With HSE06@PBE, we obtain for a sheet of In2SeS (P63mc) (3 layers) a theoretical E_gap of 1.5 eV.
With DFT (r2SCAN), we obtain for Ru₂CuAl₆ (C2/m, No. 12) a N(E) within ~0.2 eV of E_F of 0.191 states/eV per atom.